Q: What does SevenNet-0 (machine-learned potential) give for Pb$_{4}$S$_{3}$SnTe$_{2}$ (space group I4mm)?
A: The mean atomic volume is 30.1 Å^3/atom.

Task: estimate the PET-OMat-S (machine-learned potential) result for a nanosheet of SSeTi (remark: without LO-TO splitting).
Answer: maximum zone-center phonon frequency (no LO-TO splitting) 360 cm-1